Calculated properties

| crystal | symmetry | system | theory | remark | result |
|---|---|---|---|---|---|
| gaseous Ru(NH2)2 | - | name: diamidoruthenium | binary-encounter-Bethe (BEB) theory on G0W0 levels//ωB97X-D3(BJ) | not checked against measurements; a ground state's spin is unsure | total electron-impact ionization cross section Q_ion(8 eV) 0.125 Å²; total electron-impact ionization cross section Q_ion(10 eV) 0.977 Å²; total electron-impact ionization cross section Q_ion(12 eV) 2.24 Å²; total electron-impact ionization cross section Q_ion(15 eV) 4.09 Å²; total electron-impact ionization cross section Q_ion(20 eV) 6.92 Å²; total electron-impact ionization cross section Q_ion(30 eV) 10.5 Å² |
| Ru(10-10) with 1.1 F per nm² on its terrace | - | etch step *RuO + *F → RuOF(g) (the Ru is an adatom, and takes F from the terrace), 0.92 nm² cell | r2SCAN+rVV10 | not checked against measurements; r2SCAN+rVV10's magnetism here may be an artefact; the open-shell product is less sure | negative of the adsorption energy of the gaseous product in its most stable adsorbed form found 6.35 eV |
| Ru-site Co in the Σ5 (210)/[001] symmetric tilt GB of RuAl with the CsCl structure | - | 2.51 solutes per nm² of boundary | r2SCAN + Landauer transport | this method missed its lab check on pure metals' clean boundaries; the functionals differ widely on the added resistance; what a magnetic solute adds depends strongly on the functional; may not be converged; its magnetic state is unsure | specific resistance for spin-up electrons 4.61 fΩ m²; RA of the spin-down channel alone 4.04 fΩ m² |
| amorphous In-Ga-Zn oxide (In:Ga:Zn = 1:3:2) | - | O atom (bonded to 1 In and 2 Ga; 3.92 Å from the defect) (the higher in coupling of 2 such) at interstitial H (charge +1; as a hydroxyl; nearest metals Ga at 2.4 Å, Ga at 2.5 Å, Ga at 2.5 Å, Zn at 2.6 Å and In at 3.1 Å) | LAK on r2SCAN geometries | such values missed their lab check; a learned potential made the glass | ¹⁷O quadrupolar coupling constant C_Q 5.73 MHz |
| isolated (100)-oriented AlN film with 6 cation layers, taken from the body-centred tetragonal P42/mnm structure | - | hkl for a 5.3 × 5.3 × 3.1 Å cell, 2×1 in-plane cell, +2 H2O per face per 33 Å² | r2SCAN+rVV10 | not checked against measurements | mean cation–anion bond length in cation layer 1 (numbered from the surface, average of the two faces) 1.857 Å; mean cation–anion bond length in cation layer 2 (numbered from the surface, average of the two faces) 1.884 Å; mean cation–anion bond length in cation layer 3 (numbered from the surface, average of the two faces) 1.883 Å |
| ordered Hf0.5Zr0.5O2 | Pc | N_O-N_O, polar orthorhombic phase, Hf and Zr in alternate (001) planes, charge +3, spin 1/2, on the O site with 2 Hf and 1 Zr at a mean 2.11 Å and the O site with 2 Hf and 2 Zr at a mean 2.19 Å, about C1 symmetry, nucleus: N with 1 N at 1.17 Å, 1 Hf at 2.21 Å and 1 Zr at 2.26 Å, part of the defect, 1.17 Å from the atom with the most spin | HSE06 | - | nitrogen-14 hyperfine interaction tensor eigenvalue closest to zero -17.5 MHz; intermediate-magnitude principal value of the ¹⁴N hyperfine tensor -20.4 MHz; ¹⁴N hyperfine A-tensor eigenvalue with the largest absolute value 37.1 MHz; core spin-polarisation contribution to the ¹⁴N Fermi contact term -16.4 MHz |
| SiO2 on the Si3N4 substrate | - | N atom (bonded to 1 B at 1.50 Å and 2 Si at 1.75 to 1.78 Å; bonded to the added B; 5.2 Å into the amorphous Si3N4 from the interface) at a Si dangling bond (backed by three N) with B in place of the Si (charge 0; 6.6 Å into the amorphous Si3N4 from the interface) in a stack | HSE06 ΔSCF | atoms' shifts narrowly missed their lab check; one small model of the interface | N 1s chemical shift from the average binding energy in the bulk-like region of the amorphous Si3N4 in the absence of the defect 0.29 eV |
| amorphous Ga2O3 (a-Ga2O3) | - | Ga atom (bonded to 5 O at 1.87 to 2.04 Å), melt-quench model no. 8, without defects | r²SCAN | such values missed their lab check; a learned potential made the glass; the sign means little, as η is near 1 | C_Q(⁷¹Ga) 8.1 MHz; quadrupole asymmetry parameter η 0.96 |
| amorphous InGa3Zn2O8 capped with amorphous HfO2 | - | O atom (bonded to 3 Hf at 2.05 to 2.30 Å; 2.6 Å from the defect's centre; 1.7 Å into the amorphous HfO2 from the interface) at an O vacancy (charge +2; 1.1 Å into the amorphous HfO2 from the interface) in a stack | PBEsol ΔSCF on HSE06 geometries | atoms' shifts narrowly missed their lab check; one small model of the interface; includes a wider rearrangement of the stack | XPS binding-energy shift of O 1s from the same atom's defect-free value 0.58 eV; initial-state contribution to the O 1s core-level shift relative to the same atom without the defect 0.61 eV; final-state (screening) contribution to the O 1s binding energy shift relative to the same atom in the defect-free structure -0.03 eV |
| Bi_3 cluster on H-terminated 4H-SiC(0001) (one H per top-layer Si atom) | - | putative global minimum, unreacted with the surface | PBEsol | the same calculation in r2SCAN+rVV10 missed its lab check; rests on an intact structure that is metastable against reacting with the surface | binding energy per atom relative to isolated adatoms (positive = bound) 1.83 eV; adatom detachment energy (one atom, final state an isolated adatom) 2.48 eV |
| pristine Cu(111) | - | C atom (bonded to 3 H and N; one of 8 alike) of intact adsorbed Ti(NMe2)4, θ = 0.67 nm⁻² | r2SCAN on r2SCAN+rVV10 geometries | - | C Bader charge (ground state) 0.34 e; final-state partial charge on C from Bader analysis, including the charge of the core hole -0.77 e; adsorbate Bader electron gain in the core-hole state (overstates charge transfer) 0.48; range of initial-state C 1s core-level shifts among like atoms (max − min) 0.15 eV |
| O-deficient orthorhombic Pca2_1 ZrO2 with uncompensated vacancies on 1.56% of the O sites | - | (111) film at 0% biaxial strain, Zr32O63 cell, lowest unconstrained path found for polarization reversal in 32 formula units | HSE06 on r2SCAN+rVV10 geometries | - | calculated E_g (at the transition state) 2.17 eV |
| amorphous SiO2 at a free-OH density of 1.4 nm⁻² | - | ligand transfer O* + PF5 → O-PF4* + F*, which hands F to a top Si atom (originally bonded to 4 O), periodic surface cell, 1.45 nm² in area | transition-state theory on RPBE//r2SCAN+rVV10 | not checked against measurements; one patch of a glass that a learned potential made; the site is in a strained three-membered ring; the surface is metastable, as it has a lower form | log10 of the rate per empty site in s⁻¹ for gas-phase reactant at 1 Torr crossing the barrier at 150 °C -11.0; log10 of the rate per empty site in s⁻¹ for gas-phase reactant at 1 Torr crossing the barrier at 250 °C -8.9; log10 of the rate per empty site in s⁻¹ for gas-phase reactant at 1 Torr crossing the barrier at 350 °C -7.4 |
| GaN | P63mc | Cu substituting for Ga at a mixed (a+c) threading dislocation, 1/3⟨11-23⟩ dislocation on (1-100), line parallel to [0001], energetically preferred core among those found, defect–defect distance along the line 10.4 Å | HSE06 on r2SCAN geometries | the same calculation in r2SCAN missed its lab check in Si; may not be converged with the cell's size; the clean core glided as it trapped holes | defect–dislocation binding energy at E_F = E_V + 1 eV, positive for attraction 2.34 eV; defect–dislocation binding energy at E_F = E_V + 2.79 eV, positive for attraction 2.01 eV |
| H_i defect in amorphous In-Ga-Zn oxide, cation ratio In:Ga:Zn = 1:4:1 | - | realization no. 5 of the 174-atom cell | HSE06 (relaxed in HSE06) + transition-state theory with r2SCAN prefactors | a learned potential made the glass; the activation energy is too high, to judge by measurements | log10 of the defect diffusion coefficient in cm²/s for charge state +1 at 100 °C -20.1; log10 of the defect diffusion coefficient in cm²/s for charge state +1 at 200 °C -16.1; log10 of the defect diffusion coefficient in cm²/s for charge state +1 at 300 °C -13.4; log10 of the defect diffusion coefficient in cm²/s for charge state +1 at 400 °C -11.6 |
| the aqueous cleavage of the Si-N bond of Si(NH2)F2-NHSiH3 (a cluster model of silicon nitride) by F⁻ with NH4⁺ | - | 3 further explicit waters, etchant at 1 mol/L, its parts already together, associative path | ωB97M-V/C-PCM//B3LYP-D4 | this method missed its lab check | Gibbs free energy of the reactant complex relative to the separated reactants at 25 °C 30.9 kJ mol⁻¹; relative Gibbs energy of intermediate 1 (adduct, 25 °C, separated reactants = 0) -7.8 kJ mol⁻¹; Gibbs free energy change from the isolated reactants to the second transition state (hydrogen transfer) at 25 °C 7.6 kJ mol⁻¹; relative free energy at 25 °C of the adduct formed as the second intermediate, with the sum of the isolated reactants set to zero -11.6 kJ mol⁻¹; ΔG‡ of TS3 for Si–O formation with H transfer at 25 °C, measured from the separated reactants 9.8 kJ mol⁻¹; Gibbs free energy change for forming the third intermediate (adduct) from the isolated reactants at 25 °C -28.4 kJ mol⁻¹ |